DFT results

ErAl3(BO3)4 in R32, holes by r2SCAN with spin–orbit coupling (remark: The holes are so heavy that they may hop rather than move in bands, which the calculation assumes) -> S at carrier concentration 1e+18 cm⁻³ and T = 300 K 811 μV K⁻¹, S at carrier concentration 1e+19 cm⁻³ and T = 300 K 613 μV K⁻¹, S at carrier concentration 1e+20 cm⁻³ and T = 300 K 414 μV K⁻¹, S at carrier concentration 1e+21 cm⁻³ and T = 300 K 214 μV K⁻¹
Ca(OH)2 in C2/c, holes by HSE06 with spin–orbit coupling -> S at carrier concentration 1e+18 cm⁻³ and T = 300 K 656 μV K⁻¹, S at carrier concentration 1e+19 cm⁻³ and T = 300 K 458 μV K⁻¹, S at carrier concentration 1e+20 cm⁻³ and T = 300 K 268 μV K⁻¹, S at carrier concentration 1e+21 cm⁻³ and T = 300 K 122 μV K⁻¹
tetragonal Cd4S2SeTe in I-42m, p-type transport by HSE06 with spin–orbit coupling -> S at carrier concentration 1e+18 cm⁻³ and T = 300 K 436 μV K⁻¹, S at carrier concentration 1e+19 cm⁻³ and T = 300 K 255 μV K⁻¹, S at carrier concentration 1e+20 cm⁻³ and T = 300 K 131 μV K⁻¹, S at carrier concentration 1e+21 cm⁻³ and T = 300 K 50 μV K⁻¹
AgVOF4 in P21/c, electrons by r2SCAN with spin–orbit coupling (remark: The undoped crystal's own electrons and holes change the coefficient by 10 μV/K or more up to 10¹⁸ per cm³ at 900 K, and the second set's often at heavier doping and lower temperature too. Those values hang on the gap, and on giving electrons and holes the same relaxation time. r2SCAN usually makes a gap too narrow. HSE06 gives these bands a gap of 3.22 eV; The electrons are so heavy that they may hop rather than move in bands, which the calculation assumes) -> S at carrier concentration 1e+18 cm⁻³ and T = 300 K -851 μV K⁻¹, S at carrier concentration 1e+19 cm⁻³ and T = 300 K -652 μV K⁻¹, S at carrier concentration 1e+20 cm⁻³ and T = 300 K -454 μV K⁻¹, S at carrier concentration 1e+21 cm⁻³ and T = 300 K -253 μV K⁻¹
hexagonal CuGeHo in P63/mmc, conduction electrons by r2SCAN with spin–orbit coupling (remark: The undoped crystal's own electrons and holes change the coefficient by 10 μV/K or more up to 10²¹ per cm³ at 300 K, up to 10²¹ at 600 K and up to 10²¹ at 900 K, and the second set's often at heavier doping and lower temperature too. Those values hang on the overlap, and on giving electrons and holes the same relaxation time. r2SCAN can close a real gap. In the DFT code and without spin-orbit coupling, HSE06 gives these bands no gap) -> S at carrier concentration 1e+18 cm⁻³ and T = 300 K -13 μV K⁻¹, S at carrier concentration 1e+19 cm⁻³ and T = 300 K -13 μV K⁻¹, S at carrier concentration 1e+20 cm⁻³ and T = 300 K -13 μV K⁻¹, S at carrier concentration 1e+21 cm⁻³ and T = 300 K -15 μV K⁻¹
orthorhombic B3CsO5 in P212121, conduction electrons by HSE06 with spin–orbit coupling -> S at carrier concentration 1e+18 cm⁻³ and T = 300 K -414 μV K⁻¹, S at carrier concentration 1e+19 cm⁻³ and T = 300 K -223 μV K⁻¹, S at carrier concentration 1e+20 cm⁻³ and T = 300 K -74 μV K⁻¹
orthorhombic CsHO8P2Zn2 in Cmce, p-type transport by HSE06 with spin–orbit coupling (remark: The holes are so heavy that they may hop rather than move in bands, which the calculation assumes) -> S at carrier concentration 1e+18 cm⁻³ and T = 300 K 746 μV K⁻¹, S at carrier concentration 1e+19 cm⁻³ and T = 300 K 548 μV K⁻¹, S at carrier concentration 1e+20 cm⁻³ and T = 300 K 352 μV K⁻¹, S at carrier concentration 1e+21 cm⁻³ and T = 300 K 169 μV K⁻¹
cubic CDyRh3 in Pm-3m, conduction electrons by r2SCAN with spin–orbit coupling (remark: The undoped crystal's own electrons and holes change the coefficient by 10 μV/K or more up to 10²¹ per cm³ at 300 K, up to 10²¹ at 600 K and up to 10²¹ at 900 K, and the second set's often at heavier doping and lower temperature too. Those values hang on the overlap, and on giving electrons and holes the same relaxation time. r2SCAN can close a real gap. In the DFT code and without spin-orbit coupling, HSE06 gives these bands no gap) -> S at carrier concentration 1e+18 cm⁻³ and T = 300 K -10 μV K⁻¹, S at carrier concentration 1e+19 cm⁻³ and T = 300 K -10 μV K⁻¹, S at carrier concentration 1e+20 cm⁻³ and T = 300 K -10 μV K⁻¹, S at carrier concentration 1e+21 cm⁻³ and T = 300 K -11 μV K⁻¹
orthorhombic AlF6InZn in Imma, p-type transport by HSE06 with spin–orbit coupling (remark: The holes are so heavy that they may hop rather than move in bands, which the calculation assumes) -> S at carrier concentration 1e+18 cm⁻³ and T = 300 K 778 μV K⁻¹, S at carrier concentration 1e+19 cm⁻³ and T = 300 K 579 μV K⁻¹, S at carrier concentration 1e+20 cm⁻³ and T = 300 K 380 μV K⁻¹, S at carrier concentration 1e+21 cm⁻³ and T = 300 K 178 μV K⁻¹
orthorhombic NH4Al(CO3)(OH)2 in Pnma, p-type transport by HSE06 with spin–orbit coupling -> S at carrier concentration 1e+18 cm⁻³ and T = 300 K 695 μV K⁻¹, S at carrier concentration 1e+19 cm⁻³ and T = 300 K 496 μV K⁻¹, S at carrier concentration 1e+20 cm⁻³ and T = 300 K 301 μV K⁻¹, S at carrier concentration 1e+21 cm⁻³ and T = 300 K 122 μV K⁻¹
monoclinic I2MgO6 in P21, conduction electrons by HSE06 with spin–orbit coupling -> S at carrier concentration 1e+18 cm⁻³ and T = 300 K -633 μV K⁻¹, S at carrier concentration 1e+19 cm⁻³ and T = 300 K -435 μV K⁻¹, S at carrier concentration 1e+20 cm⁻³ and T = 300 K -241 μV K⁻¹, S at carrier concentration 1e+21 cm⁻³ and T = 300 K -77 μV K⁻¹
cubic Cu4InSc in F-43m, p-type transport by HSE06 with spin–orbit coupling -> S at carrier concentration 1e+18 cm⁻³ and T = 300 K 20 μV K⁻¹, S at carrier concentration 1e+19 cm⁻³ and T = 300 K 21 μV K⁻¹, S at carrier concentration 1e+20 cm⁻³ and T = 300 K 30 μV K⁻¹, S at carrier concentration 1e+21 cm⁻³ and T = 300 K 55 μV K⁻¹
rhombohedral Lu2O3 in R-3c, p-type transport by r2SCAN with spin–orbit coupling -> S at carrier concentration 1e+18 cm⁻³ and T = 300 K 668 μV K⁻¹, S at carrier concentration 1e+19 cm⁻³ and T = 300 K 471 μV K⁻¹, S at carrier concentration 1e+20 cm⁻³ and T = 300 K 282 μV K⁻¹, S at carrier concentration 1e+21 cm⁻³ and T = 300 K 132 μV K⁻¹
orthorhombic O9S2Zn3 in Cmcm, conduction electrons by HSE06 with spin–orbit coupling -> S at carrier concentration 1e+18 cm⁻³ and T = 300 K -392 μV K⁻¹, S at carrier concentration 1e+19 cm⁻³ and T = 300 K -202 μV K⁻¹, S at carrier concentration 1e+20 cm⁻³ and T = 300 K -63 μV K⁻¹
tetragonal Ge3PrRh in I4mm, conduction electrons by HSE06 hybrid DFT -> S at carrier concentration 1e+18 cm⁻³ and T = 300 K 0 μV K⁻¹, S at carrier concentration 1e+19 cm⁻³ and T = 300 K 0 μV K⁻¹, S at carrier concentration 1e+20 cm⁻³ and T = 300 K 0 μV K⁻¹, S at carrier concentration 1e+21 cm⁻³ and T = 300 K 0 μV K⁻¹
trigonal BaCa2MgO8Si2 in P-3m1, conduction electrons by r2SCAN with spin–orbit coupling -> S at carrier concentration 1e+18 cm⁻³ and T = 300 K -392 μV K⁻¹, S at carrier concentration 1e+19 cm⁻³ and T = 300 K -202 μV K⁻¹, S at carrier concentration 1e+20 cm⁻³ and T = 300 K -64 μV K⁻¹
monoclinic Ag2BaSSiTe3 in Cm, p-type transport by r2SCAN with spin–orbit coupling (remark: The undoped crystal's own electrons and holes change the coefficient by 10 μV/K or more up to 10¹⁸ per cm³ at 900 K, and the second set's often at heavier doping and lower temperature too. Those values hang on the gap, and on giving electrons and holes the same relaxation time. r2SCAN usually makes a gap too narrow. HSE06 gives these bands a gap of 1.28 eV) -> S at carrier concentration 1e+18 cm⁻³ and T = 300 K 387 μV K⁻¹, S at carrier concentration 1e+19 cm⁻³ and T = 300 K 198 μV K⁻¹, S at carrier concentration 1e+20 cm⁻³ and T = 300 K 62 μV K⁻¹, S at carrier concentration 1e+21 cm⁻³ and T = 300 K 37 μV K⁻¹
orthorhombic La3O8PbV in Cmcm, conduction electrons by r2SCAN with spin–orbit coupling -> S at carrier concentration 1e+18 cm⁻³ and T = 300 K -734 μV K⁻¹, S at carrier concentration 1e+19 cm⁻³ and T = 300 K -536 μV K⁻¹, S at carrier concentration 1e+20 cm⁻³ and T = 300 K -338 μV K⁻¹, S at carrier concentration 1e+21 cm⁻³ and T = 300 K -149 μV K⁻¹
monoclinic AgAuO2 in P21/c, conduction electrons by HSE06 with spin–orbit coupling -> S at carrier concentration 1e+18 cm⁻³ and T = 300 K -555 μV K⁻¹, S at carrier concentration 1e+19 cm⁻³ and T = 300 K -358 μV K⁻¹, S at carrier concentration 1e+20 cm⁻³ and T = 300 K -171 μV K⁻¹, S at carrier concentration 1e+21 cm⁻³ and T = 300 K -44 μV K⁻¹
Y2Ge2O7 in P43212, electrons by r2SCAN with spin–orbit coupling -> S at carrier concentration 1e+18 cm⁻³ and T = 300 K -398 μV K⁻¹, S at carrier concentration 1e+19 cm⁻³ and T = 300 K -208 μV K⁻¹, S at carrier concentration 1e+20 cm⁻³ and T = 300 K -66 μV K⁻¹
B2 CaO, conduction electrons by HSE06 with spin–orbit coupling -> S at carrier concentration 1e+18 cm⁻³ and T = 300 K -522 μV K⁻¹, S at carrier concentration 1e+19 cm⁻³ and T = 300 K -326 μV K⁻¹, S at carrier concentration 1e+20 cm⁻³ and T = 300 K -145 μV K⁻¹, S at carrier concentration 1e+21 cm⁻³ and T = 300 K -40 μV K⁻¹
Cu2ZrTeS2 in C2/m, holes by HSE06 with spin–orbit coupling -> S at carrier concentration 1e+18 cm⁻³ and T = 300 K 425 μV K⁻¹, S at carrier concentration 1e+19 cm⁻³ and T = 300 K 232 μV K⁻¹, S at carrier concentration 1e+20 cm⁻³ and T = 300 K 65 μV K⁻¹
orthorhombic AgGeRhS4 in Imma, conduction electrons by r2SCAN with spin–orbit coupling (remark: The undoped crystal's own electrons and holes change the coefficient by 10 μV/K or more up to 10¹⁸ per cm³ at 900 K, and the second set's often at heavier doping and lower temperature too. Those values hang on the gap, and on giving electrons and holes the same relaxation time. r2SCAN usually makes a gap too narrow. HSE06 gives these bands a gap of 1.52 eV) -> S at carrier concentration 1e+18 cm⁻³ and T = 300 K -461 μV K⁻¹, S at carrier concentration 1e+19 cm⁻³ and T = 300 K -277 μV K⁻¹, S at carrier concentration 1e+20 cm⁻³ and T = 300 K -152 μV K⁻¹, S at carrier concentration 1e+21 cm⁻³ and T = 300 K -58 μV K⁻¹
K2AgBi in Cmcm, electrons by r2SCAN with spin–orbit coupling (remark: The undoped crystal's own electrons and holes change the coefficient by 10 μV/K or more up to 10¹⁸ per cm³ at 900 K, and the second set's often at heavier doping and lower temperature too. Those values hang on the gap, and on giving electrons and holes the same relaxation time. r2SCAN usually makes a gap too narrow. HSE06 gives these bands a gap of 1.12 eV) -> S at carrier concentration 1e+18 cm⁻³ and T = 300 K -310 μV K⁻¹, S at carrier concentration 1e+19 cm⁻³ and T = 300 K -142 μV K⁻¹, S at carrier concentration 1e+20 cm⁻³ and T = 300 K -71 μV K⁻¹, S at carrier concentration 1e+21 cm⁻³ and T = 300 K -50 μV K⁻¹
cubic perovskite CaO3Ti, conduction electrons by HSE06 with spin–orbit coupling -> S at carrier concentration 1e+18 cm⁻³ and T = 300 K -582 μV K⁻¹, S at carrier concentration 1e+19 cm⁻³ and T = 300 K -385 μV K⁻¹, S at carrier concentration 1e+20 cm⁻³ and T = 300 K -199 μV K⁻¹, S at carrier concentration 1e+21 cm⁻³ and T = 300 K -69 μV K⁻¹
CuAlTe2 in Pm, holes by r2SCAN with spin–orbit coupling (remark: The undoped crystal's own electrons and holes change the coefficient by 10 μV/K or more up to 10¹⁸ per cm³ at 900 K, and the second set's often at heavier doping and lower temperature too. Those values hang on the gap, and on giving electrons and holes the same relaxation time. r2SCAN usually makes a gap too narrow. HSE06 gives these bands a gap of 1.30 eV) -> S at carrier concentration 1e+18 cm⁻³ and T = 300 K 406 μV K⁻¹, S at carrier concentration 1e+19 cm⁻³ and T = 300 K 220 μV K⁻¹, S at carrier concentration 1e+20 cm⁻³ and T = 300 K 94 μV K⁻¹, S at carrier concentration 1e+21 cm⁻³ and T = 300 K 45 μV K⁻¹
tetragonal ordered Mg0.5Zn0.5O in I-42d, conduction electrons by r2SCAN with spin–orbit coupling -> S at carrier concentration 1e+18 cm⁻³ and T = 300 K -342 μV K⁻¹, S at carrier concentration 1e+19 cm⁻³ and T = 300 K -159 μV K⁻¹, S at carrier concentration 1e+20 cm⁻³ and T = 300 K -44 μV K⁻¹
K4CdBr6 in R-3c, electrons by r2SCAN with spin–orbit coupling -> S at carrier concentration 1e+18 cm⁻³ and T = 300 K -394 μV K⁻¹, S at carrier concentration 1e+19 cm⁻³ and T = 300 K -205 μV K⁻¹, S at carrier concentration 1e+20 cm⁻³ and T = 300 K -65 μV K⁻¹
monoclinic As4Ni2Pd2Ti2Zr in Pm, p-type transport by r2SCAN with spin–orbit coupling (remark: The undoped crystal's own electrons and holes change the coefficient by 10 μV/K or more up to 10²⁰ per cm³ at 300 K, up to 10²¹ at 600 K and up to 10²¹ at 900 K, and the second set's often at heavier doping and lower temperature too. Those values, of which some even have their sign reversed, hang on the overlap, and on giving electrons and holes the same relaxation time. r2SCAN can close a real gap. HSE06 gives these bands no gap) -> S at carrier concentration 1e+18 cm⁻³ and T = 300 K -7 μV K⁻¹, S at carrier concentration 1e+19 cm⁻³ and T = 300 K -6 μV K⁻¹, S at carrier concentration 1e+20 cm⁻³ and T = 300 K 8 μV K⁻¹, S at carrier concentration 1e+21 cm⁻³ and T = 300 K 49 μV K⁻¹
MgS in F-43m, electrons by HSE06 with spin–orbit coupling -> S at carrier concentration 1e+18 cm⁻³ and T = 300 K -324 μV K⁻¹, S at carrier concentration 1e+19 cm⁻³ and T = 300 K -144 μV K⁻¹, S at carrier concentration 1e+20 cm⁻³ and T = 300 K -44 μV K⁻¹
monoclinic HgI2O6 in P21, p-type transport by r2SCAN with spin–orbit coupling -> S at carrier concentration 1e+18 cm⁻³ and T = 300 K 594 μV K⁻¹, S at carrier concentration 1e+19 cm⁻³ and T = 300 K 396 μV K⁻¹, S at carrier concentration 1e+20 cm⁻³ and T = 300 K 205 μV K⁻¹, S at carrier concentration 1e+21 cm⁻³ and T = 300 K 55 μV K⁻¹
rhombohedral GeSb2Te4 in R3m, conduction electrons by r2SCAN with spin–orbit coupling (remark: The undoped crystal's own electrons and holes change the coefficient by 10 μV/K or more up to 10¹⁹ per cm³ at 300 K, up to 10²⁰ at 600 K and up to 10²⁰ at 900 K, and the second set's often at heavier doping and lower temperature too. Those values, of which some even have their sign reversed, hang on the overlap, and on giving electrons and holes the same relaxation time. r2SCAN can close a real gap. HSE06 gives these bands no gap) -> S at carrier concentration 1e+18 cm⁻³ and T = 300 K 41 μV K⁻¹, S at carrier concentration 1e+19 cm⁻³ and T = 300 K -2 μV K⁻¹, S at carrier concentration 1e+20 cm⁻³ and T = 300 K -48 μV K⁻¹, S at carrier concentration 1e+21 cm⁻³ and T = 300 K -56 μV K⁻¹